Calculated properties

(10-110)-oriented rhombohedral MgTiN2 surface (R-3m), outermost layer N, subsurface MgTi
functional: r²SCAN
surface energy: 2.35 J/m2

(011)-oriented orthorhombic Na2TiCl4 surface (Pbam), outermost layer NaCl, subsurface Cl
functional: r2SCAN+U
surface energy: 0.37 J/m2